Computed values

Compound  Symmetry  System  Theory  Result
Cd2SSe  P3m1  +2.25% biaxial strain in the (11-20) plane  DFT-PBE  reciprocal of the direction-averaged inverse hole effective mass 0.275 m0
monoclinic Ba₂F₁₂GePb  No. 12  uniaxial strain ∥ [010]: -4.5%  SCAN  reciprocal of the direction-averaged inverse hole effective mass 3.528 m0
trigonal GeO₈Si₃  No. 143  ε_biax = -1% in the (0001) plane  DFT-r2SCAN  reciprocal of the direction-averaged inverse hole effective mass 1.910 m0; strain energy per atom 1.016 meV atom⁻¹; average of the two in-plane principal stresses (tension taken as positive) -0.672 GPa
monoclinic Ge₄HfN₈Si  No. 12  -2.25% axial strain along [001] at fixed cross-section  DFT-PBE  reciprocal of the direction-averaged inverse hole effective mass 0.504 m0